tetragonal Mg2Sc2Au2AgZn (space group P-4m2), neutral Mg antisite on the Au site (site 1 of 2), supercell size: 32 atoms; HISS; density of states within about 0.4 eV of the Fermi level: 0.403 states/eV per atom
orthorhombic Sc3PtC (space group Imma), neutral Pt antisite on the Sc site (15-fold site), supercell size: 30 atoms; r2SCAN meta-GGA; density of states within about 0.4 eV of the Fermi level: 0.637 states/eV per atom
MgPtSn (space group F-43m), neutral Sn vacancy, 24-atom cell; HSE06 hybrid DFT (remark: doubtful); density of states within about 0.4 eV of the Fermi level: 0.351 states/eV per atom
tetragonal NiZnGa (space group P42/mmc); DFT-LDA; density of states within about 0.4 eV of the Fermi level: 0.378 states/eV per atom
rhombohedral Pb2ZrNbO6 (space group R3m), substitutional Au impurity at the Pb site (site 1 of 2), 1 in every 8 substituted; HSE06 hybrid DFT; density of states within about 0.4 eV of the Fermi level: 0.191 states/eV per atom
tetragonal ZrMoAl6 (space group P4/mmm), neutral O interstitial, supercell size: 32 atoms; HSE06 hybrid DFT; density of states within about 0.4 eV of the Fermi level: 0.198 states/eV per atom
monoclinic Hf2Zr2Ta3NbSn4 (space group C2); r2SCAN+D3(BJ)-ATM; density of states within about 0.4 eV of the Fermi level: 0.505 states/eV per atom
tetragonal TiPt (space group P4/mmm), neutral O interstitial, supercell size: 32 atoms; TASK; density of states within about 0.4 eV of the Fermi level: 0.858 states/eV per atom
triclinic Mo2CoAl9 (space group P1), neutral Al antisite on the Mo site (next to 9 Al and 3 Co), supercell size: 36 atoms; HISS; density of states within about 0.4 eV of the Fermi level: 0.136 states/eV per atom; spin polarisation near the Fermi level: 10.70 %; net spin moment of the cell: 4.916 μB; largest spin moment on one atom: 1.759 μB
tetragonal La2Au4Ga3Sb (space group P-4m2), neutral Ga interstitial, supercell size: 30 atoms; HSE06 hybrid DFT; density of states within about 0.4 eV of the Fermi level: 0.367 states/eV per atom
tetragonal Ti2Ni2Sn (space group P42/mnm); DFT-LDA; density of states within about 0.4 eV of the Fermi level: 0.625 states/eV per atom
PtTa2S6 (space group C2/m), Sb substituting for S (site 2 of 3), 1 in 18; rVV10; density of states within about 0.4 eV of the Fermi level: 0.245 states/eV per atom
tetragonal ruthenium dioxide (space group P42/mnm), substitutional Si impurity at the O site, 1 in every 16 substituted; r2SCAN meta-GGA; density of states within about 0.4 eV of the Fermi level: 0.626 states/eV per atom
orthorhombic Ba2MgAu4Ge3 (space group C222), substitutional In impurity at the Ge site (5-fold site), 1 in every 9 substituted; SG4; density of states within about 0.4 eV of the Fermi level: 0.456 states/eV per atom
orthorhombic Nb3W6TaMo2 (space group Immm); rev-vdW-DF2; density of states within about 0.4 eV of the Fermi level: 0.487 states/eV per atom
Sc8CN3 (space group R-3m), Hf substituting for Sc (next to 3 N), 1 in 16; DFT-LDA; density of states within about 0.4 eV of the Fermi level: 0.714 states/eV per atom
hexagonal NdH3O3, neutral vacant Nd site, supercell size: 28 atoms; DFT (PBEsol); density of states within about 0.4 eV of the Fermi level: 0.628 states/eV per atom; spin polarisation near the Fermi level: 97.76 %; net spin moment of the cell: 6 μB; largest spin moment on one atom: 2.415 μB
Mn12SiGe3 (space group Pm-3m); DFT (PBEsol) (remark: doubtful); density of states within about 0.4 eV of the Fermi level: 0.845 states/eV per atom; spin polarisation near the Fermi level: 73.84 %; shear modulus (Hill average): 95.09 GPa; Young's modulus (Hill average): 249.4 GPa; highest zone-centre vibration of the computed cell: 355.5 cm⁻¹; largest spin moment on one atom: 2.557 μB
W2P3 (space group C2/m); HSE06 hybrid DFT; density of states within about 0.4 eV of the Fermi level: 0.245 states/eV per atom
orthorhombic PdAgO3 (space group Cmmm), substitutional N impurity at the O site (3-fold site), 1 in every 18 substituted; DFT (PBEsol); density of states within about 0.4 eV of the Fermi level: 0.365 states/eV per atom
tetragonal Cu3SbSe4 (space group I-42m), substitutional vanadium impurity at the Sb site, 1 in every 4 substituted; r2SCAN+SOC; density of states within about 0.4 eV of the Fermi level: 0.358 states/eV per atom
tetragonal Y3Au2Ga (space group P4/mmm), neutral Ga antisite on the Au site, supercell size: 24 atoms; HSE06 hybrid DFT; density of states within about 0.4 eV of the Fermi level: 0.456 states/eV per atom
HfTiInAl (space group P4mm); OFR2; density of states within about 0.4 eV of the Fermi level: 0.738 states/eV per atom
monoclinic Sr2IrAuIn4 (space group Pm); HISS; density of states within about 0.4 eV of the Fermi level: 0.375 states/eV per atom